DFT results

monoclinic Cu2OSe (space group Cc) by LDA => D(E) averaged from about 0.2 eV below to about 0.2 eV above EF 0.840 states/eV per atom
cubic ordered Al0.75In0.25N (space group P-43m) by PET-OMAD-S (machine-learned potential) => mean atomic volume 12 A^3/atom